crystal & space group & system & theory & remark & result \\
\hline
orthorhombic calcium hafnate & No. 62 & - & r2SCAN with independent particles and HSE06's gap, where absorption reaches 1 per μm & - & photon energy at α = 1 × 10⁴ cm⁻¹ 6.28 eV \\
InGaTe$_{5}$ & No. 82 & - & an independent-particle absorption spectrum (r2SCAN+rVV10, shifted to HSE06's gap) & - & photon energy at α = 1 × 10⁴ cm⁻¹ 1.59 eV; long-wavelength birefringence in the independent-particle approximation 0.721; spread in the absorption edge across light polarizations 0.37 eV; index of refraction n(λ → ∞) at the independent-particle level 3.59; independent-particle electronic dielectric constant 12.92; theoretical maximum solar cell efficiency for a film 50 nm thick 17.7 % \\
YZr2Pt2AuSb4 & Cc & - & r2SCAN with independent particles and HSE06's gap, where absorption reaches 1 per μm & by direct transitions alone, 0.27 eV above the indirect gap & photon energy at α = 1 × 10⁴ cm⁻¹ 1.13 eV \\
Y4Si3H4Br4F10 & C2/m & - & r2SCAN with independent particles and HSE06's gap, where absorption reaches 1 per μm & by direct transitions alone, 0.14 eV above the indirect gap & photon energy at α = 1 × 10⁴ cm⁻¹ 3.19 eV \\
ordered In$_{0.5}$Ga$_{0.5}$Se$_{0.5}$S$_{0.5}$ & No. 186 & - & r2SCAN with independent particles and HSE06's gap, where absorption reaches 1 per μm & - & photon energy at α = 1 × 10⁴ cm⁻¹ 1.87 eV \\
ordered W$_{0.52}$Mo$_{0.48}$Se$_{0.96}$S$_{1.04}$ & No. 174 & gap: HSE06, wavelength: 589, thickness: 500 & r2SCAN with independent particles and HSE06's gap, where absorption reaches 1 per μm & 0.60 eV above the gap & photon energy at α = 1 × 10⁴ cm⁻¹ 2.12 eV \\
Li$_{5}$Nb$_{5}$WO$_{18}$ & No. 1 & gap: HSE06, wavelength: 546, thickness: 500 & r2SCAN with independent particles and HSE06's gap, where absorption reaches 1 per μm & - & photon energy at α = 1 × 10⁴ cm⁻¹ 5.42 eV \\
Ba2FeScO6 & P63mc & - & r2SCAN+U with independent particles and r2SCAN+U's gap, where absorption reaches 1 per μm & by direct transitions alone, 0.29 eV above the indirect gap & photon energy at α = 1 × 10⁴ cm⁻¹ 1.66 eV \\
LaTcO$_{5}$ & No. 129 & - & r2SCAN with independent particles and HSE06's gap, where absorption reaches 1 per μm & by direct transitions alone, 0.12 eV above the indirect gap & photon energy at α = 1 × 10⁴ cm⁻¹ 3.22 eV \\
Sc$_{3}$MoN$_{4}$ & No. 13 & gap: HSE06, wavelength: 589, thickness: 500 & r2SCAN with independent particles and HSE06's gap, where absorption reaches 1 per μm & by direct transitions alone, 0.44 eV above the indirect gap & photon energy at α = 1 × 10⁴ cm⁻¹ 1.72 eV \\
Ag$_{3}$PTe$_{4}$ & No. 31 & - & r2SCAN+rVV10 with independent particles and HSE06's gap, where absorption reaches 1 per μm & - & photon energy at α = 1 × 10⁴ cm⁻¹ 0.69 eV \\
TaVO$_{4}$ & No. 109 & gap: own, wavelength: 633, thickness: 200 & r2SCAN+U+rVV10 with independent particles and r2SCAN+U+rVV10's gap, where absorption reaches 1 per μm & by direct transitions alone, 0.12 eV above the indirect gap & photon energy at α = 1 × 10⁴ cm⁻¹ 1.35 eV \\
ordered Hf$_{0.5}$Ti$_{0.5}$SnO$_{3}$ & No. 160 & gap: HSE06, wavelength: 589, thickness: 500 & r2SCAN with independent particles and HSE06's gap, where absorption reaches 1 per μm & by direct transitions alone, 0.11 eV above the indirect gap & photon energy at α = 1 × 10⁴ cm⁻¹ 3.25 eV \\
NbMoO$_{4}$ & No. 19 & gap: own, wavelength: 589, thickness: 30 & r2SCAN+U with independent particles and r2SCAN+U's gap, where absorption reaches 1 per μm & - & photon energy at α = 1 × 10⁴ cm⁻¹ 1.25 eV \\
patronite VS4 & C2/c & - & r2SCAN+rVV10 with independent particles and HSE06's gap, where absorption reaches 1 per μm & by direct transitions alone, 0.27 eV above the indirect gap & photon energy at α = 1 × 10⁴ cm⁻¹ 2.74 eV \\
AlTa$_{2}$O$_{6}$ & No. 136 & - & an independent-particle absorption spectrum (r2SCAN, shifted to HSE06's gap) & by direct transitions alone, 0.07 eV above the indirect gap & photon energy at α = 1 × 10⁴ cm⁻¹ 1.54 eV \\
CsAl$_{3}$Te$_{5}$ & No. 14 & - & an independent-particle absorption spectrum (r2SCAN+rVV10, shifted to HSE06's gap) & by direct transitions alone, 0.32 eV above the indirect gap & photon energy at α = 1 × 10⁴ cm⁻¹ 3.04 eV \\
CoOs$_{2}$As$_{6}$ & No. 2 & gap: HSE06, wavelength: 248, thickness: 500 & r2SCAN with independent particles and HSE06's gap, where absorption reaches 1 per μm & by direct transitions alone, 0.29 eV above the indirect gap & photon energy at α = 1 × 10⁴ cm⁻¹ 1.37 eV \\
Nb2V4O9 & P-3c1 & gap: HSE06, wavelength: 589, thickness: 30 & r2SCAN+U with independent particles and HSE06's gap, where absorption reaches 1 per μm & - & photon energy at α = 1 × 10⁴ cm⁻¹ 1.74 eV \\
Na$_{3}$Cu$_{3}$SeS$_{2}$ & No. 63 & - & r2SCAN+rVV10 with independent particles and HSE06's gap, where absorption reaches 1 per μm & - & photon energy at α = 1 × 10⁴ cm⁻¹ 1.49 eV \\
VO2Cl & Pnma & gap: HSE06, wavelength: 589, thickness: 500 & r2SCAN+rVV10 with independent particles and HSE06's gap, where absorption reaches 1 per μm & by direct transitions alone, 0.10 eV above the indirect gap & photon energy at α = 1 × 10⁴ cm⁻¹ 3.48 eV \\
Ta$_{2}$V$_{4}$O$_{9}$ & No. 60 & - & r2SCAN+U with independent particles and r2SCAN+U's gap, where absorption reaches 1 per μm & by direct transitions alone, 0.08 eV above the indirect gap & photon energy at α = 1 × 10⁴ cm⁻¹ 1.80 eV \\
TiNbO4 & I41md & gap: HSE06, wavelength: 589, thickness: 500 & r2SCAN+U with independent particles and HSE06's gap, where absorption reaches 1 per μm & - & photon energy at α = 1 × 10⁴ cm⁻¹ 1.69 eV \\
LiMg$_{6}$Ga$_{2}$AlTe$_{9}$ & No. 8 & gap: HSE06, wavelength: 589, thickness: 500 & r2SCAN+rVV10 with independent particles and HSE06's gap, where absorption reaches 1 per μm & - & photon energy at α = 1 × 10⁴ cm⁻¹ 1.21 eV \\